{"formula": "Nb5W3", "sg": "P4/mmm, no. 123", "xc": "DFT-r2SCAN", "average Bader charge of Nb [e]": 0.46, "average Bader charge of W [e]": -0.76}
{"formula": "LaNiPdSbAs", "sg": "P4/nmm", "xc": "DFT-r2SCAN", "density of states at the Fermi level with spin-orbit coupling [per eV per atom]": 0.39}
{"formula": "Y3Mg3CuZnGa", "sg": "P-6, no. 174", "xc": "DFT-r2SCAN", "ε2^inter(0.5 eV)": 75, "ε2^inter(0.75 eV)": 47, "ε2^inter(1 eV)": 36, "ε2^inter(1.25 eV)": 25, "ε2^inter(1.5 eV)": 23, "ε2^inter(2 eV)": 21}
{"formula": "Cs2HgNbBr6", "sg": "R-3m", "xc": "r2SCAN+rVV10", "ΔHf [eV per atom]": -1.32}
{"formula": "K3InAs2", "sg": "Ibam, no. 72", "xc": "r2SCAN+rVV10", "K 3p orbital occupancy per atom": 6.0, "DOS-weighted average of E − E_VBM over occupied K 3p states [eV]": -14.52, "In 5s orbital occupancy per atom": 1.1, "DOS-weighted average of E − E_VBM over occupied In 5s states [eV]": -5.21, "In 5p orbital occupancy per atom": 1.8, "As 4s orbital occupancy per atom": 1.7}
{"formula": "potassium hexafluoroiridate(V)", "sg": "R-3, no. 148", "xc": "DFT-r2SCAN", "ΔHf [eV per atom]": -2.14}
{"formula": "LiCuV4O12", "sg": "C2, no. 5", "xc": "r2SCAN shifted to the HSE06 gap", "computed blueshift of the absorption onset from the bandgap [eV]": 0.18, "direct optical absorption onset E_onset at 10 μm⁻¹ [eV]": 2.41, "optical absorption coefficient for vertical transitions at a wavelength of 589 nm [per μm]": 0.00, "theoretical maximum power conversion efficiency of a 0.5 μm thick solar cell from direct absorption [%]": 15.6}
{"formula": "Y3IrSn3", "sg": "C2/m, no. 12", "xc": "DFT-r2SCAN", "remark": "metallic, and in good metals electrons carry most of the heat", "B/G": 2.07, "longitudinal sound velocity [km/s]": 4.25, "transverse wave speed cT [km/s]": 2.30, "average acoustic velocity [km/s]": 2.57, "TD [K]": 261, "κ_min [W/mK]": 0.58}
{"formula": "La2RhGe", "sg": "P2_1/m, no. 11", "xc": "DFT-r2SCAN", "wavelength at the reflectance minimum [nm]": 480, "reflectivity at the dip [%]": 44}
{"formula": "Hf3Ni7As4", "sg": "C2/m, no. 12", "xc": "DFT-r2SCAN", "bare plasma frequency ωpl [eV]": 2.24, "Fermi velocity vF (rms) [×10⁵ m/s]": 2.48, "bulk resistivity × electron mean free path [×10⁻¹⁶ Ω m²]": 26.1, "ωp,min [eV]": 1.84, "Drude plasma energy (maximum over directions) [eV]": 2.45, "product of bulk resistivity and mean free path (ρ0λ) along the optimal axis [×10⁻¹⁶ Ω m²]": 22.7}
{"formula": "BaZn3V2O8(OH)2", "sg": "R-3m", "xc": "DFT-r2SCAN", "me* (∥ ab) [m₀]": 3.3, "electron effective mass along c [m₀]": 4.4}
{"formula": "Ca2LuNbO6", "sg": "P21/c", "xc": "DFT-r2SCAN", "stiffness coefficient c11 [GPa]": 258, "stiffness coefficient c12 [GPa]": 118, "stiffness coefficient c13 [GPa]": 86.5, "stiffness coefficient c22 [GPa]": 297, "stiffness coefficient c23 [GPa]": 86.0, "stiffness coefficient c33 [GPa]": 283}